DFT results

amorphous InGaZnO4, O atom (bonded to 1 In, 2 Ga and 1 Zn; 2.90 Å from the defect) at an O vacancy (charge +2; the missing O was bonded to 2 In and 1 Ga; nearest metals Ga at 2.1 Å, In at 2.5 Å, In at 2.5 Å, Ga at 2.6 Å and Ga at 3.3 Å) by LAK on r2SCAN geometries (remark: such values missed their lab check; a learned potential made the glass) => quadrupole coupling C_Q of ¹⁷O 2.11 MHz